First-principles data

isolated slab with 6 metal-atom layers built from bulk P42/nmc ZrO2 in the (110) orientation, hkl in the 3.6 × 3.6 × 5.2 Å cell setting, 2 HF/26 Å² adsorbed on each face; r2SCAN+rVV10 (remark: not checked against measurements; the bare film is only metastable; it may have no barrier to the lower form; only metastable); binding energy per adsorbed HF relative to the pristine film (negative for favorable binding): -2.592 eV